DFT results

Within HSE06 on r²SCAN geometries, an O atom (bonded to 2 In and 1 Ga at 1.82 to 2.18 Å) in underdense amorphous InGaZnO4 of density 5.24 g/cm³ (defect-free, melt-quenched sample 4) (remark: such values missed their lab check; a learned potential made the glass; the sign means little, as η is near 1) is found to have a C_Q (e²qQ/h) of ¹⁷O of 5.17 MHz.